Formula	Symmetry	System	Method	Density of states N(E) averaged over approximately E$_{F}$ ± 0.4 eV [states/eV per atom]
Pt3Sn4	R-3m	-	MS1	0.323
Cu$_{3}$Ba$_{4}$O$_{6}$Se	Im$\bar{3}$m	neutral argon interstitial defect (Ar$_\text{i}$), 28-atom cell	LDA+U	0.183